DFT results

1. first transition state for Sn–O bond cleavage in Sn(OH)2F-OSn(OH)3 (SnO2 cluster model) by HF in water, 3 further explicit waters, etchant at 1 mol/L, a path on which the metal first binds the new group; at this point: Sn-F forms and 2 H transfers: B3LYP-D4/C-PCM interatomic distance r(Sn-O) for the bond to the departing group 2.149 angstrom, imaginary frequency (absolute value) 57 cm^-1, Sn···F distance for the bond being formed 3.090 angstrom, attack angle relative to the bond to the leaving group 78 degrees
2. a Ti vacancy in a stack of amorphous HfO2 between TiN(001) electrodes, in the electrode's outer plane at interface 1, at a site bonded to 5 N + 1 O, 8.6×10¹³ per cm²: LAK (remark: one site in one model; only its sign was checked against measurements) shift of the metal/oxide barrier for electrons (positive toward higher effective work function) 0.15 eV
3. gaseous Co(NMe2)2, name: bis(dimethylamido)cobalt: ωB97M-V//ωB97X-D3(BJ) (remark: a ground state's spin is unsure; spin-contaminated) cation relaxation energy (E_relaxed − E_neutral geometry) -0.15 eV
4. SiBr3_ads → SiBr2_ads + Br_ads on silicon-terminated TaSi2(10-12): rev-vdW-DF2 (remark: not checked against measurements) reaction energy for separately adsorbed reactants and products -0.30 eV
5. pristine W(110) compared with an amorphous Si3N4 surface carrying 4.3 NH2 and 4.3 NH groups per nm², initial uptake of Si2Cl6 after the inhibitor (dimethylamino)trimethylsilane (100 Pa; a layer with a one-molecule gap in each cell wherever it stays), precursor at 10 Pa: transition-state theory on r2SCAN+rVV10 (no better than guessing on published processes) (remark: this method missed its lab check on sticking probabilities; first steps on ideal surfaces, not a film's selectivity; one patch of a glass that a learned potential made; the slab has a lower form; this approach missed its lab check on selectivity; uptake on W(110) may be too high) log10 of the uptake rate ratio of W(110) to Si3N4 at 250 °C 1.7, log10 of the uptake rate ratio of W(110) to Si3N4 at 400 °C 2.7, log10 of the uptake rate ratio of W(110) to Si3N4 at 550 °C 3.4
6. gaseous PtH, name: platinum monohydride: B2GP-PLYP-D3(BJ)//ωB97X-D3(BJ) (remark: not checked against measurements) vertical IP 9.38 eV
7. β-Si3N4(0001) surface terminated with 6.0 OH nm⁻² and 6.0 NH nm⁻², reaction N-H* + Mo(NMe2)4 → N-Mo(NMe2)3* + HNMe2 (Mo(NMe2)4 = tetrakis(dimethylamido)molybdenum), 1.50 nm² cell: ωB97M-V//r2SCAN+rVV10 (remark: r2SCAN+rVV10 missed its lab check on barriers; a higher saddle may lie on the way; an unconfirmed saddle; its electronic state is in doubt; the slab has a lower form) surface reaction barrier starting from the adsorbed state 1.24 eV, energy of the transition state with respect to the separated reactants 0.37 eV
8. alpha-quartz SiO2 (P3221), Re on Si's site, net spin 4 μB at charge -1 and 3 μB at charge -2, in a metastable form at charge -1: HSE06 (remark: a lower electronic state was found; the carrier changes its orbital on the way; one vibration describes it poorly; such barriers missed their lab check, and real ones can be far lower) classical electron trapping barrier from configuration-coordinate potential energy curves, defect charge -1 before capture 0.70 eV, Marcus electron-capture barrier, q = -1 0.12 eV, Marcus hole-capture barrier, q = -2 0.98 eV
9. GeS2 with an amorphous structure, reaction Ge-S + HF → Ge-F + H-S of one molecule with one Ge-S bond, at one 2.14 Å bond picked for a low product, with the attacked Ge bonded to 3 S, and the leaving S to 2 Ge at an angle of 100° to the bond, in the product: r2SCAN+rVV10 (remark: a learned potential made the glass; the molecule splits at another bond first; the attacked bond doesn't fully break) net atomic charge on the attacked Ge (Bader) 1.69 e, Bader charge of the leaving sulfur -0.35 e, net Bader charge on the reacting molecule's F -0.71 e, atoms-in-molecules (AIM) net charge of the transferred hydrogen 0.08 e
10. O6 Re2 Sc1 (P21/c, monoclinic), r2SCAN structure, axes b < c < a: LAK + Boltzmann transport with a constant mean free path (remark: the same calculation in r2SCAN missed its lab check; so anisotropic that a polycrystal's value can lie far from the mean) direction-averaged ordinary low-field Hall coefficient R_H at 295 K (negative for electrons) -4.74 ×10⁻¹⁰ m³/C
11. Al1 As1 (F-43m, cubic), (110) slab, 18.1 Å slab, relaxed in the 1×1 cell, cut between atomic planes 2.01 Å apart, with Al and As outermost on both sides: r2SCAN (remark: may be a surface state) ionization energy from the highest occupied level 5.62 eV
12. bare Mo(110), C atom (in C6H5S; bonded to 2 C and S, and to Mo of the surface) of reacted PhSH (split into C6H5S (on Mo) and H (on Mo)), coverage 0.89 per nm²: r2SCAN on r2SCAN+rVV10 geometries (remark: other products may be lower) Bader charge on C in the ground state -0.34 e, final-state Bader charge of C, including the core-hole charge -1.23 e, ΔN_Bader of the adsorbate (core-hole state minus ground state, overestimates charge transfer) 0.97